Sn3S5Se in P3m1, +1% uniaxial strain along [11-20] by PBE+D3(BJ) → a 3.699 Å, unit cell dimension c 17.45 Å, volumetric mass density 4.754 g/cm³, average nearest-neighbor distance 2.596 Å, minimum distance from Se to its nearest neighbors 2.684 Å, distance from selenium to the furthest atom in its first coordination sphere 2.694 Å
CrNiTi2O6 in R3 by PBE (remark: not the ground state) → DOS within ~0.2 eV of E_F 0.520 states/eV per atom, spin polarisation in the vicinity of the Fermi level -72.25 %, maximum spin magnetic moment on a single atom 2.656 μ_B
W3NbS4Se4 in P-6m2, No. 187 by PBE (remark: doubtful: it includes the strain energy of another functional's geometry) → formation energy from the elements -0.72 eV/atom
Ga3AlAs3Sb in Pmm2 by rSCAN (remark: doubtful: it includes the strain energy of another functional's geometry) → formation energy from the elements -0.43 eV/atom
W2MoO9 in P4/mmm by CHGNet 0.3.0 (machine-learned potential) (remark: without LO-TO splitting) → highest phonon wavenumber at q = 0 (without LO–TO splitting) 819 cm⁻¹
h-BN in P63/mmc, -1% biaxial strain in the (0001) plane by GFN1-xTB (tight binding) → theoretical bandgap 3.44 eV [experiment: unstrained BN (hexagonal, P63/mmc): band gap = 5.96 eV]
NaI in Fm-3m, +1% biaxial strain in the (111) plane, other dimensions held by AM05 → harmonic mean of the directional hole effective masses 0.823 m₀, strain energy 0.142 meV per atom, avg. in-plane stress (+ = tension) 0.318 GPa
diamond-cubic germanium in Fd-3m, No. 227 by PBE → bulk modulus 59 GPa [experiment: bulk modulus = 77.8 GPa (single crystal, 298 K, from single-crystal stiffnesses)]
MgZn5O6 in P-4m2, No. 115, under uniaxial strain of -0.75% in the [100] direction by PBE → unit cell dimension c 13.89 Å, volumetric mass density 5.032 g/cm³, average nearest-neighbor distance 1.997 Å, minimum distance from Zn to its nearest neighbors 2.000 Å, distance from zinc to the furthest atom in its first coordination sphere 2.005 Å, average strain perpendicular to the loading direction 0.260 %
Ag2In3 in C2/m, No. 12 by PBEsol+D3(BJ) (remark: doubtful: it includes the strain energy of another functional's geometry) → formation energy from the elements 0.02 eV/atom
lanthanum lutetium oxide (LaLuO3) in P6_3/mmc, No. 194, lattice parameters set to YLuO3 values by PBEsol → average nearest-neighbor distance 2.154 Å, mean distance between the lanthanum site and the 6 closest atoms 2.342 Å
lithium orthotitanate (Li4TiO4) in Cmcm, No. 63, under uniaxial strain of +1% in the [001] direction by PBE → distance from titanium to the furthest atom in its first coordination sphere 1.843 Å, average strain perpendicular to the loading direction -0.296 %
ordered Hf0.75Zr0.25O2 in Pmm2, No. 25, (100) plane strained biaxially by +2.25%, remaining dimensions unchanged by PBEsol (remark: doubtful) → harmonic mean of the directional hole effective masses 1.232 m₀, strain energy 12.83 meV per atom
B32 NaIn by PBE → DOS within ~0.2 eV of E_F 0.255 states/eV per atom, average Fermi velocity 7.461 10⁵ m/s
vacancy-ordered double perovskite cesium titanium(IV) chloride, pressurized to 3 GPa by PBE (remark: without LO-TO splitting) → highest phonon wavenumber at q = 0 (without LO–TO splitting) 327 cm⁻¹
SrPbTi2O6 in P4/mmm, No. 123, (001) biaxial strain, ε = -2.4% by HSE06 → theoretical lowest direct band-gap energy E_dir 3.177 eV
ordered Hf0.5Ti0.5Se2 in P-3m1, No. 164, under uniaxial strain of +3% in the [11-20] direction by r²SCAN+D3(BJ) → average strain perpendicular to the loading direction -0.622 %
TaWSe4 in P-3m1, No. 164 by r²SCAN+D3(BJ) → volume per atom 21.4 Å3/atom
Ti3CrGaAl11 in P4mm, No. 99 by PBE → volume per atom 15.5 Å3/atom
brannerite-type ZnV2O6 in C2/m, -0.8% biaxial strain in the (001) plane by r2SCAN → strain energy 1.107 meV per atom, avg. in-plane stress (+ = tension) -1.822 GPa
SrPbZrTiO6 in F-43m, +2.4% biaxial strain in the (001) plane by PBE → theoretical bandgap 2.33 eV
MnHgF4 in I4/mcm by PBE+U → volume per atom 13.7 Å3/atom
ordered GaAl0.5In0.5NAs in P3m1, No. 156 by WC → theoretical bandgap 0.00 eV
ordered Cs0.5Na0.5F in R-3m, No. 166, (0001) biaxial strain, ε = +0.5% by revPBE → strain energy 0.141 meV per atom, avg. in-plane stress (+ = tension) 0.197 GPa